[r²SCAN+rVV10] a free-standing (112) film of 7 cation layers cut from tetragonal (P42/nmc) HfO2, indexed on a 3.6 × 3.6 × 5.2 Å cell, bare (remark: not checked against measurements): surface stress σs parallel to the 5.04 Å side of the cell (+ tensile, − compressive) = -3.55 N/m, surface stress perpendicular to the 5.04 Å cell edge (tensile positive) = 2.92 N/m, surface shear stress magnitude along the 5.04 Å cell vector = 0.03 N/m